{"compound": "LuS", "space_group": "P63/mmc", "system": "(10-10) surface, 9.4 Å film", "method": "BLYP", "work function [eV]": 3.3}
{"compound": "rhombohedral Mg₂Sn₂As₃", "space_group": "R3m, #160", "system": "(11-20) surface, 6.1 Å thin film", "method": "LDA", "work function [eV]": 4.5}
{"compound": "trigonal Cr₂C", "space_group": "P-3m1, #164", "system": "(10-10) surface, 9.7 Å thin film", "method": "PBEsol", "remark": "doubtful", "work function [eV]": 3.7}
{"compound": "orthorhombic Ta₂WSi₆", "space_group": "C222, #21", "system": "(001) surface, 13.1 Å thin film", "method": "PBE", "work function [eV]": 4.1}
{"compound": "anti-ThCr2Si2-type La₂BiO₂", "system": "(100) surface, 4.1 Å thin film", "method": "PBE", "work function [eV]": 3.5}
{"compound": "rock salt ZrN", "space_group": "Fm-3m, #225", "system": "(001) surface, 13.7 Å thin film", "method": "r²SCAN", "work function [eV]": 2.1, "measured": "ZrN (Fm-3m): work function = 3.9 eV"}
{"compound": "tetragonal ordered MnSe₀.₅Te₀.₅", "space_group": "P4mm, #99", "system": "freestanding sheet, 1L", "method": "rev-vdW-DF2", "remark": "doubtful", "work function [eV]": 4.2}
{"compound": "ordered NiGe₀.₅Si₀.₅", "system": "(100)-oriented film, ≈9 Å thick, Ge → Pd substitution at the outermost Ge sites", "method": "r²SCAN", "work function [eV]": 4.8}
{"compound": "orthorhombic CoNiGe₂", "space_group": "Pmn2₁, #31", "system": "(010) surface, 21.3 Å thin film", "method": "RPBE", "work function [eV]": 4.5}
{"compound": "ZrTaS2Se2", "space_group": "Pm", "system": "sheet, 1 layer", "method": "LDA", "remark": "doubtful", "work function [eV]": 5.4}
{"compound": "trigonal TiMoC", "space_group": "P3m1, #156", "system": "(11-20) surface, 4.5 Å thin film", "method": "PBE", "work function [eV]": 3.5}
{"compound": "tetragonal Nb₂Cr₂CN", "space_group": "P4mm, #99", "system": "(110) surface, 4.3 Å thin film", "method": "r²SCAN", "work function [eV]": 3.9}
{"compound": "monoclinic CoPdGeSi", "space_group": "P2₁, #4", "system": "(100) surface, 4.7 Å thin film", "method": "PBEsol", "work function [eV]": 4.8}
{"compound": "fcc In", "system": "(001) surface, 12.0 Å thin film", "method": "PBE", "work function [eV]": 3.9, "measured": "In (I4/mmm): work function = 4.2 eV"}
{"compound": "Cu2TlSe2", "space_group": "I4/mmm", "system": "(100) surface, 5.7 Å film", "method": "PBEsol", "work function [eV]": 5.2}
{"compound": "hexagonal BaSn₅", "space_group": "P6/mmm, #191", "system": "(11-20) surface, 8.0 Å thin film", "method": "r²SCAN", "work function [eV]": 3.7}
{"compound": "rhombohedral HfTaC₂", "space_group": "R-3m, #166", "system": "(10-10) surface, 4.6 Å thin film", "method": "PBEsol", "work function [eV]": 4.4}
{"compound": "monoclinic Sb₂SSeTe", "space_group": "P2₁/m, #11", "system": "(010) surface, 6.1 Å thin film", "method": "rVV10", "remark": "doubtful: the cell's symmetry or starting geometry may have kept it from a lower structure", "work function [eV]": 4.7}
{"compound": "rutile VO2", "space_group": "P42/mnm", "system": "(100) surface, 6.9 Å film", "method": "r²SCAN", "work function [eV]": 6.1, "measured": "VO2 (P21/c): work function = 4.81 eV"}
{"compound": "orthorhombic FeCoPt₂", "space_group": "Pmmm, #47", "system": "(110) surface, 6.6 Å thin film", "method": "PBE", "work function [eV]": 5.1}
{"compound": "Bi₂Se₃", "system": "Se-site Cl (6-fold site) in a sheet, in-plane strain ε_xx = ε_yy = +1%, 4.76% Cl", "method": "PBEsol", "work function [eV]": 4.5}
{"compound": "hexagonal ordered Hf₀.₅Ti₀.₅N", "space_group": "P-6m2, #187", "system": "(11-20) surface, 7.6 Å thin film", "method": "PBE", "work function [eV]": 3.7}
{"compound": "orthorhombic ordered Ta₀.₅Nb₀.₅", "space_group": "Cmmm, #65", "system": "(010) surface, 18.6 Å thin film", "method": "PBE", "work function [eV]": 4.8}
{"compound": "tetragonal ordered AlSb₀.₅As₀.₅", "space_group": "P4mm, #99", "system": "freestanding sheet, N = 4 layers", "method": "PBE+D3(BJ)", "remark": "doubtful", "work function [eV]": 4.3}
{"compound": "Sn3Si2CGe4", "space_group": "Imm2", "system": "(100) surface, 8.0 Å film", "method": "r²SCAN", "work function [eV]": 4.6}
{"compound": "NbWCN", "space_group": "P3m1", "system": "(11-20) surface, 5.8 Å film", "method": "LDA", "work function [eV]": 4.2}
{"compound": "monoclinic MoReS₄", "space_group": "Pm, #6", "system": "freestanding sheet, N = 2 layers", "method": "rev-vdW-DF2", "work function [eV]": 4.6}
{"compound": "tetragonal WGeSi", "space_group": "I4mm, #107", "system": "(110) surface, 9.3 Å thin film", "method": "PBE", "work function [eV]": 4.4}
{"compound": "tetragonal Co₂ZrSi₂", "space_group": "I4/mmm, #139", "system": "(100) surface, 7.4 Å thin film", "method": "PBE", "work function [eV]": 4.5}
{"compound": "hexagonal TiPdGe", "space_group": "P-62m, #189", "system": "(10-10) surface, 3.8 Å thin film", "method": "PBE", "work function [eV]": 4.5}
{"compound": "Bi3SbSe2Te4", "system": "neutral Te-on-Bi antisite (site 2 of 3) in a sheet, 20-atom cell", "method": "PBE", "remark": "doubtful", "work function [eV]": 4.7}
{"compound": "GdFeO3-type SrRuO₃", "system": "(001) surface, 8.4 Å thin film", "method": "PBE", "work function [eV]": 4.5, "measured": "SrRuO3 (Pnma): work function = 4.95 eV"}